First-principles data

At the r²SCAN+rVV10 level, rhombohedral Bi2Te3 [R-3m] shows a net magnetic moment μ of 0.00 Bohr magnetons per atom. According to r²SCAN+U, alpha-Fe2O3 [R-3c] has a net magnetic moment μ of 0.00 Bohr magnetons per atom. Measurements on it find a saturation moment per atom of 0.002 μB (α (hematite), in a saturating field, along perpendicular to [111], weak ferromagnetic moment of canted antiferromagnet). According to r²SCANh, zinc-blende SiC has a net magnetic moment μ of 0.00 Bohr magnetons per atom. According to r2SCAN, monoclinic PbRb2O3 [C2/m] has a net magnetic moment μ of 0.00 Bohr magnetons per atom. According to r²SCAN+U, tetragonal V2MnK2O7 [P-421m] has a net magnetic moment μ of 0.00 Bohr magnetons per atom. At the r2SCAN level, Ag2ZnSiTe4 [I-4] shows a net magnetic moment μ of 0.00 Bohr magnetons per atom. At the r²SCAN+rVV10 level, tetragonal SnZnLaAs [I4/mmm] shows a net magnetic moment μ of 0.00 Bohr magnetons per atom. According to HSE06, hexagonal GeO2 [P-62c] has a net magnetic moment μ of 0.00 Bohr magnetons per atom. At the r2SCAN level, CaP [P-62m] shows a net magnetic moment μ of 0.00 Bohr magnetons per atom. At the r2SCAN level, Ti2AlN [P63/mmc] shows a net magnetic moment μ of 0.00 Bohr magnetons per atom. At the r2SCAN level, cubic AlZn2Zr3N [Fd-3m] (remark: the magnetic order is undecided) shows a net magnetic moment μ of 0.06 Bohr magnetons per atom. At the r²SCAN+rVV10 level, orthorhombic BaRbP [Pbcn] shows a net magnetic moment μ of 0.00 Bohr magnetons per atom. According to r2SCAN, hexagonal Ta3CsTe3 [P63/m] has a net magnetic moment μ of 0.00 Bohr magnetons per atom. According to r2SCAN, orthorhombic WMgO4 [Cmmm] has a net magnetic moment μ of 0.00 Bohr magnetons per atom. According to HSE06, hexagonal Ta3LaO6 [P6322] has a net magnetic moment μ of 0.00 Bohr magnetons per atom. At the r²SCAN+rVV10 level, monoclinic ThK2Cl6 [C2/c] shows a net magnetic moment μ of 0.00 Bohr magnetons per atom. According to r²SCAN+rVV10, orthorhombic ThTe2S [Cmcm] has a net magnetic moment μ of 0.00 Bohr magnetons per atom. At the r²SCAN+rVV10 level, rhombohedral AlCuTe2 [R3m] shows a net magnetic moment μ of 0.00 Bohr magnetons per atom. According to r2SCAN, triclinic ReRb3O5 [P-1] has a net magnetic moment μ of 0.00 Bohr magnetons per atom. According to r2SCAN, NaY3Se4 [R-3m] has a net magnetic moment μ of 0.00 Bohr magnetons per atom. At the r2SCAN level, monoclinic Hf3Ga4Ge2O16 [C2/m] shows a net magnetic moment μ of 0.00 Bohr magnetons per atom. According to HSE06, orthorhombic Cs2Te3 [Immm] has a net magnetic moment μ of 0.00 Bohr magnetons per atom. According to PBEsol, Mg2Zr3H10 [R-3m] has a net magnetic moment μ of 0.00 Bohr magnetons per atom. At the PBEsol level, orthorhombic WV4B2P2 [Cmce] shows a net magnetic moment μ of 0.00 Bohr magnetons per atom.